First-principles data

- monoclinic Bi2ScS4Br [C2/m]: DD-r2SCANH computed largest spacing between adjacent energy levels near the Fermi level 2.957 eV, computed energy separation between the highest filled and lowest empty states 2.957 eV
- orthorhombic Sr2GeSe4 [Ama2], I replacing Se (3-fold site), 1 in 16: r2SCAN+rVV10 net magnetic moment of the simulation cell (spin only) 1 μB, highest spin moment of any atom 0.225 μB
- monoclinic AgRuO4 [C2/c]: PBEsol electronic density of states near the Fermi level (within about 0.4 eV) 0.498 states/eV per atom
- tetragonal Nb4Ta3Zr [P4/mmm], neutral Zr vacancy defect, 32-atom cell, from the pure elements: r2SCAN+D3(BJ)-ATM+SOC formation energy E_f 1.93 eV
- hexagonal Al3NiIr2Y3 [P-62m]: OFR2 (remark: doubtful: it includes the strain energy of another functional's geometry) ΔEf -0.83 eV atom⁻¹
- (010) monoclinic GaCuV2 surface [P2_1/m], 6.2 Å film: HSE06 workfunction 3.87 eV
- monoclinic In3BiS6 [P2_1/m]: r2SCAN a-axis lattice constant 10.80 Å, unit cell dimension b 3.890 Å, c lattice constant 12.63 Å, density 5.148 g/cm3, mean distance to the closest neighbouring atom 2.548 Å, angle between the a and c axes of the conventional cell 115.0 degrees
- AlV2C MAX phase [P6_3/mmc], Mn replacing vanadium, 1 in 16: OFR2 electronic density of states near the Fermi level (within about 0.4 eV) 0.594 states/eV per atom